crystal	case	theory	remark	VB edge exchange splitting (minority spin minus majority spin) [eV]	conduction-band-edge spin splitting ΔE<sub>c</sub> (minority − majority) [eV]
Ge (Fd-3m) with V on 3.12% of the Ge sites (1.4×10²¹ cm⁻³)	periodic array of neutral dopants, at the undoped r2SCAN lattice, no spin-orbit coupling, conduction band edge taken at L	HSE06 on r2SCAN geometries	not checked against measurements; unreliable, as the coarse k-mesh may polarize the carriers falsely	0.353	0.044